compound; symmetry; system; theory; remark; result
metallic rhodium (Rh); Fm3̄m; freestanding 1.76 nm thick membrane with (111) surface orientation, made, 8 atomic planes, ordered array of 8 N adatoms per nm² on the upper surface; PBEsol on rescaled r²SCAN geometries; functionals differ widely on its moments; maximum atomic magnetic moment 0.00 μB
Si; Fd-3m; cleavage through a sheet of N on Si sites in the (111) plane, 1.95 N per nm² or 1 per 4 primitive cells of the plane, neutral cell, cut between atomic planes 2.36 Å apart; r²SCAN; -; maximum atomic moment m_max in the large-separation limit of rigid cleavage 0.26 μB
titanium monosilicide (TiSi); Pnma; isolated [100] nanowire with a diameter of 0.42 nm, made, 6 atoms/cell, cell formula Ti₃Si₃; r²SCAN; "partly reconstructed from the ideal cut; magnetic here, unlike the bulk, perhaps spuriously"; "maximum atomic magnetic moment 0.87 μB; minimum local magnetic moment (negative if antiparallel to the largest) -0.10 μB; summed site magnetic moments Σm_i per 6-atom cell 1.80 μB"
titanium trialuminide (TiAl₃); I4/mmm; brittle cleavage parallel to the (001) crystallographic plane, D022 structure, cut between atomic planes 2.14 Å apart, with Al outermost on one side and Ti and Al on the other; r²SCAN; r2SCAN probably overstates the clean faces' magnetism; "largest magnetic moment on any atom after rigid separation by 1.9 Å 0.52 μB; largest magnetic moment on any atom after rigid separation by 2.6 Å 0.82 μB; largest magnetic moment on any atom after rigid separation by 3.6 Å 0.88 μB; maximum atomic moment m_max in the large-separation limit of rigid cleavage 0.89 μB"